When the etch step (*Ge)(*GeH)2GeF + HF(g) + H2O(g) → (*GeH)2GeF2 + *GeH + H2O(g) (HF breaking the Ge-Ge back bond, with H2O as the proton's relay) on Ge(110), with one H on each top Ge atom (1.36 nm² cell) is calculated with rev-vdW-DF2//r²SCAN+rVV10 (remark: r2SCAN+rVV10 missed its lab check on barriers; a higher saddle may lie on the way; a lower path may exist), the forward barrier from the adsorbed state is 1.72 eV, the barrier height relative to the separated reactants is 0.83 eV and the backward activation energy Ea,b (adsorbed products as reference) is 0.90 eV. We ran rev-vdW-DF2//r²SCAN+rVV10 on the reaction O-GeH3* + NH3 → O-GeH2(NH2)* + H2 (co-reactant's ligand exchange; following O-H* + Ge2H6 → O-GeH3* + GeH4; the grafted Ge is bonded to one O of the surface; GeH3 = germyl) on α-cristobalite SiO2(101) with 4.9 single silanols per nm² (1.63 nm² cell) (remark: r2SCAN+rVV10 missed its lab check on barriers) and found that its forward barrier from the adsorbed state is 1.70 eV, its ETS relative to the separated reactants is 1.00 eV and its reverse energy barrier from the product state before desorption is 1.43 eV. When the etch step (*N)SiF3 + HCl(g) → *NH + SiClF3(g) (HCl breaking the last Si-N back bond; once the site has reacted with 2 HF) on (0001)-oriented β-Si₃N₄ capped with F and NH at respective areal densities of 6.0 and 6.0 per nm² (1.50 nm² cell) is calculated with HSE06-D3(BJ)//r²SCAN+rVV10 with a ωB97M-V cluster correction (remark: r2SCAN+rVV10 missed its lab check on barriers), the forward barrier from the adsorbed state is 1.51 eV, the barrier height relative to the separated reactants is 1.22 eV and the backward activation energy Ea,b (adsorbed products as reference) is 1.76 eV. When the reaction GeH3C4H9(g) → GeH2C4H9* + H* (dissociative adsorption) at facing atoms of two dimer rows (bare Si and bare Si) on adsorbate-free Si(001)-(2×1) (2.36 nm² cell) is calculated with r²SCAN+rVV10 (remark: this method missed its lab check on barriers; no saddle was found; the barrier from the intact adsorbed state is unknown), the Ea (relative to the path's starting point) is 0.00 eV. We ran r²SCAN+rVV10 on the reaction O-Zr(C5H5)(NMe2)2* + H2O → O-Zr(C5H5)(NMe2)(OH)* + HNMe2 (co-reactant's ligand exchange; following O-H* + ZrCp(NMe2)3 → O-Zr(C5H5)(NMe2)2* + HNMe2; the grafted Zr is bonded to two O and one OH of the surface) on hydroxylated monoclinic ZrO₂(001), with 7.5 bridging OH per nm² (1.07 nm² cell) (remark: this method missed its lab check on barriers; a higher saddle may lie on the way; the barrier may be largely the molecule's release from another site) and found that its forward barrier from the adsorbed state is 0.80 eV, its ETS relative to the separated reactants is -0.14 eV and its reverse energy barrier from the product state before desorption is 1.19 eV. When the reaction O-H* + Ti(NMe2)4 → O-Ti(NMe2)3* + HNMe2 (first ligand exchange) on AlN(101̄0) passivated with OH on Al and H on N, one on each top-layer atom (0.93 nm² cell) is calculated with ωB97M-V//r²SCAN+rVV10 (remark: r2SCAN+rVV10 missed its lab check on barriers; a lower path may exist), the Ea (relative to the adsorbed state) is 0.28 eV, the transition state energy with respect to the isolated reactants is -0.77 eV and the overall kinetic barrier for reaction and desorption (largest cumulative climb between any state and a later one) is 0.28 eV. When the reaction O-H* + AlMeCl2 → O-AlCl2* + CH4 (first ligand exchange) on hydroxylated Al₂O₃(0001) of the α phase, with 15.3 bridging OH groups per nm² (1.37 nm² cell) is calculated with r²SCAN+rVV10 (remark: this method missed its lab check on barriers), the forward barrier from the adsorbed state is 0.78 eV, the ETS relative to the separated reactants is -1.70 eV and the reverse energy barrier from the product state before desorption is 1.66 eV. We ran r²SCAN on r²SCAN+rVV10 geometries on the reaction Si-N + CH3OH → Si-OCH3 + H-N of one molecule with one Si-N bond in Si₂N₂O glass (at the bond with the lowest transition state found) (remark: barely checked against measurements; a learned potential made the glass; probably about 0.2 eV too low, to judge by coupled cluster on molecules; the attacked bond doesn't fully break; includes the molecule's move from another atom, where it may react more easily) and found that its barrier to reaction from the molecule's energetically most favourable state beside the bond is 1.05 eV. We ran r²SCAN+rVV10 on the reaction Ga(CH3)3(g) → Ga(CH3)2* + CH3* (dissociative adsorption; Ga(CH3)2 goes to the As atom and CH3 to the Ga atom) at two bonded surface atoms (bare Ga and bare As) on clean GaAs(110) with its in-plane lattice constants changed by +3.0% (1.44 nm² cell) (remark: this method missed its lab check on barriers; no saddle was found; the barrier from the intact adsorbed state is unknown) and found that its Ea (relative to the path's starting point) is 0.00 eV. When the reaction OH* + MeOH → OMe* + H2O (surface group's replacement) on anatase TiO₂(001) with a terminal hydroxyl coverage of 4.7 OH/nm² (1.28 nm² cell) is calculated with HSE06-D3(BJ)//r²SCAN+rVV10 (remark: not checked against measurements), the Ea (relative to the adsorbed state) is 0.63 eV, the transition state energy with respect to the isolated reactants is -0.19 eV, the energy barrier of the reverse surface reaction, from adsorbed products is 0.24 eV and the overall kinetic barrier for reaction and desorption (largest cumulative climb between any state and a later one) is 0.63 eV.